compound, space group, case, theory, remark, effective mass of electrons [m_e]
Ba₅Sb₂OSe, P4/mmm, -, MS-B86bl, -, 0.26
Rb₂LaYO₄, P2/m, -, mBEEF, -, 0.67
KTlMnSnI₆, R3, -, TASK, -, 0.38
C₂H₁₈CdN₂O₁₂S₂, P1̄, "+1.6% (001) biaxial strain, out-of-plane dimension fixed", rVV10, -, 0.82
InGa₃Al₄P₈, R3m, -, DFT-r2SCAN, -, 0.36
potassium niobium oxide (KNbO₃), P4mm, "+2% (110) biaxial strain, out-of-plane dimension fixed", DFT-HSE06, doubtful, 0.44
AgAlGeO₄, I4̄, "ordering with I4̄ symmetry, 33% of pairs unlike", DFT-r2SCAN, -, 0.53
Mg4HgPbSe4Te2, Cm, -3% biaxial strain in the (010) plane, rSCAN, -, 0.24
C₅H₃ClN₂O₂, P1, under an applied pressure of 4 GPa, r2SCAN+D3(BJ), -, 1.60
Ga4B3N6P, R3m, -, N12, -, 0.32
SrMgYTaO₆, F4̄3m, -, DFT-PBEsol, doubtful: two programs disagree under PBEsol, 0.85
LuHfNO₂, Imma, under an applied pressure of 2.5 GPa, DFT-r2SCAN, -, 0.44
C₁₀H₁₅N₃O₈, P1, -, v2-sregTM, doubtful, 6.35
CdZn₅Se₄Te₂, P31m, constrained to the MgZn₅Se₄Te₂ lattice, DFT-PBEsol, -, 0.09
Pb₃HgZnS₅, R3m, -, DFT-PBEsol, -, 0.54
C₅FeO₅, C2/c, "+2% (001) biaxial strain, out-of-plane dimension fixed", HISS, -, 3.45